rhombohedral Na3Au3As2 (R-3m) / DFT-r2SCAN / V/N 23 Å³/atom
cubic LaLuCo4 (F-43m) / DFT-r2SCAN / V/N 16 Å³/atom
rhombohedral BaSeCl6 (R-3m) / r2SCAN+rVV10 / V/N 26 Å³/atom
tetragonal PmTeCl (P4/nmm) / r2SCAN+rVV10 / V/N 27 Å³/atom